1. Bi4In2S9 in P-3c1, Bi monovacancy, 4d (1/3, 2/3, z) with z = 0.02, growth limit where the defect's ΔHf is lowest: r2SCAN+rVV10 with HSE06 band edges (remark: further charges may be stable) formation energy with Fermi level in mid gap 0.46 eV
2. ordered zincblende SiGe, diffusion of interstitial Al, q=+1: r2SCAN meta-GGA (remark: At the highest saddle the closed shell isn't the lowest electronic state; If the spin changes on the way, to 2 unpaired electrons, the barrier in r2SCAN could be as low as 1.22 eV) migration barrier (in all three dimensions) 1.32 eV
3. paraelectric hexagonal YMnO3: r2SCAN+U energy above hull 22 meV/atom, density 5.10 g/cm³; vs measured: YMnO3 (hexagonal, P63cm): density = 5.14 g/cm³ (single crystal)
4. SrLuCuS3 in Cmcm, Cu on Lu's site, in the growth that favours it most: r2SCAN with HSE06 band edges (remark: further charges may be stable) formation energy with Fermi level in mid gap 0.89 eV
5. (100)-oriented Ca2Mg2As3 surface in C2/m, terminated by Ca over As: r2SCAN meta-GGA calculated gap at face 0.59 eV
6. spinel MgIn2S4, In antisite on the Mg site: HSE06 hybrid DFT transition level above valence band (+1/-1) 2.54 eV, transition level below conduction band (+1/-1) 0.21 eV
7. BaSbO2Cl in Cmcm, Sb vacancy: r2SCAN with HSE06 band edges (remark: further charges may be stable) unpaired electrons (charge -1) 2, unpaired electrons (charge -2) 1, unpaired electrons (charge -3) 0.00
8. delafossite AgInO2, H interstitial, in equilibrium with the host's decomposition products: r2SCAN with HSE06 band edges formation energy with Fermi level at valence band top (charge +1) 0.33 eV, formation energy with Fermi level at valence band top (charge 0) 1.88 eV